Calculations on a neutral Te-on-Ga antisite in In2GaTe2Se (P3m1) (24-atom cell) with GGA-PBEsol yield an average DOS within approximately ±0.4 eV of the Fermi level of 0.436 states/eV per atom.
Calculations on WMo₃N₄ (P3̄m1) with TPSS yield an average DOS within approximately ±0.4 eV of the Fermi level of 0.413 states/eV per atom.
Calculations on SnGe₄ (C2/m) with r²SCAN yield an average DOS within approximately ±0.4 eV of the Fermi level of 0.035 states/eV per atom.
With DFT-LDA, we obtain for Co4HfZrGe4 (Cmmm) an average DOS within approximately ±0.4 eV of the Fermi level of 0.682 states/eV per atom.
Calculations on a neutral W monovacancy (next to 2 S and 4 Se) in NbWSSe₃ (Pmm2) (24-atom cell) with r2SCAN+rVV10 yield an average DOS within approximately ±0.4 eV of the Fermi level of 0.430 states/eV per atom.
Calculations on a Ge-for-Si substitution in MnP-type PtSi (6.25% Ge) with GGA-PBEsol yield an average DOS within approximately ±0.4 eV of the Fermi level of 0.240 states/eV per atom.
With GGA-PBE, we obtain for a B-for-C substitution in HfTaC₂ (R3̄m) (1 in 14) an average DOS within approximately ±0.4 eV of the Fermi level of 0.272 states/eV per atom.
Calculations on Mg2Al5 (I4/mmm) with GGA-PBE yield an average DOS within approximately ±0.4 eV of the Fermi level of 0.360 states/eV per atom.
With GGA-PBE, we obtain for a vanadium-for-Ta substitution in CrTaSe₄ (P6̄m2) (1 in 4) an average DOS within approximately ±0.4 eV of the Fermi level of 0.469 states/eV per atom, a total spin moment ms of the cell of 0.000 μB and a maximum spin magnetic moment on a single atom of 0.000 μB.
With GGA-PBE, we obtain for NaAu₂ (P6₃/mmc) an average DOS within approximately ±0.4 eV of the Fermi level of 0.241 states/eV per atom.
With r2SCAN+rVV10, we obtain for PbSi₃C₂Ge₂ (Pm) an average DOS within approximately ±0.4 eV of the Fermi level of 0.203 states/eV per atom.
Calculations on a neutral Ru monovacancy in TaRu₃ (Pm3̄m) (32-atom cell) with GGA-PBEsol yield an average DOS within approximately ±0.4 eV of the Fermi level of 1.090 states/eV per atom.
With GGA-PBEsol, we obtain for a Cu-for-Ni substitution in LuNi₂B₂C (I4/mmm) (25% Cu) (remark: doubtful: the average over energy may be far from the value at the Fermi level itself, and can even change the other way) an average DOS within approximately ±0.4 eV of the Fermi level of 0.443 states/eV per atom.
Calculations on HfTaSe3Te (Pm) with PBE+D3(BJ) yield an average DOS within approximately ±0.4 eV of the Fermi level of 0.410 states/eV per atom.
Calculations on Cl substituting for Se in Ta3NbS7Se (P3m1) (1 in 4) with PBE+D3(BJ) yield an average DOS within approximately ±0.4 eV of the Fermi level of 0.598 states/eV per atom.
With GGA-PBEsol, we obtain for NbSiC2 (P3m1) an average DOS within approximately ±0.4 eV of the Fermi level of 0.222 states/eV per atom.
Calculations on PtAuGe₈ (C222) with SCAN (remark: doubtful) yield an average DOS within approximately ±0.4 eV of the Fermi level of 0.332 states/eV per atom.
With GGA-PBEsol, we obtain for Co₂Pd (I4/mmm) an average DOS within approximately ±0.4 eV of the Fermi level of 1.025 states/eV per atom, a spin polarization near the Fermi level of -66.29 % and a maximum spin magnetic moment on a single atom of 1.846 μB.
Calculations on a Zn-for-Al substitution (next to 8 Al, 1 Nb and 3 Ti) in TiNbAl₆ (C2/m) (16.7% Zn) with GGA-PBEsol yield an average DOS within approximately ±0.4 eV of the Fermi level of 0.431 states/eV per atom.
Calculations on a Zn-for-Al substitution (site 4 of 5) in WMoAl₁₀ (P312) (1 in 40) with WC yield an average DOS within approximately ±0.4 eV of the Fermi level of 0.194 states/eV per atom.
Calculations on neutral interstitial Mg in Mg₇La (P4/mmm) (under +2% of biaxial strain in the (001) plane, 64-atom cell) with r²SCAN yield an average DOS within approximately ±0.4 eV of the Fermi level of 0.467 states/eV per atom.
Calculations on a neutral B monovacancy (site 1 of 2) in Ta₃V₃B₄ (P2/m) (30-atom cell) with GGA-PBEsol yield an average DOS within approximately ±0.4 eV of the Fermi level of 0.453 states/eV per atom.
Calculations on a Nb-for-Ta substitution in TaWS₂Se₂ (P3m1) (1 in 4) with rSCAN yield an average DOS within approximately ±0.4 eV of the Fermi level of 0.343 states/eV per atom.
With GGA-PBEsol, we obtain for a Ga-for-Sb substitution in Nb₆BiSb (Pm3̄) (1 in 4) (remark: doubtful) an average DOS within approximately ±0.4 eV of the Fermi level of 0.691 states/eV per atom.